Ba3Sr2Ca (space group Pm) was studied in HSE06 hybrid DFT, where its computed band gap Eg equals 0.0 eV.
Within GW (G0W0@r²SCAN), CdZn2Te3 (space group Cmc21) is found to have a computed band gap Eg of 2.2 eV.
The (110) surface of Y4HfN5 (space group I4/m) (16.0 Å film) was studied in GGA-PBEsol, where its computed band gap Eg equals 0.0 eV.
The (110) surface of V3PN (space group Cmcm) (11.7 Å film) was studied in r2SCAN meta-GGA, where its computed band gap Eg equals 0.0 eV. In the lab, bulk V3PN (filled Re3B type, Cmcm) shows a band gap of 0 eV (a metal, no gap).
Within PBEsol+DMFT, a film, in (110) orientation, of IrCo2Al (about 7 Å thick, with Ga for the outermost Al) is found to have a computed band gap Eg of 0.0 eV.
Within HSE06 hybrid DFT, the Ag2In3 (100) surface (space group #12) (4.5 Å film) is found to have a computed band gap Eg of 0.0 eV.
Sr4Sn2Bi5 (space group #10) was studied in HSE06 hybrid DFT, where its computed band gap Eg equals 0.0 eV.
LaScLu2S6 (space group Pmn21) was studied in HSE12s, where its computed band gap Eg equals 3.0 eV.
MgCd2Se3 (space group Imm2) was studied in PBEsol+D3(BJ), where its computed band gap Eg equals 1.0 eV.
Within rev-vdW-DF2, Cd2Zn2S3Se (space group P3m1) is found to have a computed band gap Eg of 1.0 eV.
Within HSE06 hybrid DFT, the Rb2NaCrF6 (110) surface (space group #225) (11.9 Å film) is found to have a computed band gap Eg of 5.1 eV.
Within TM, Ti3GaC (space group Cmcm) is found to have a computed band gap Eg of 0.0 eV.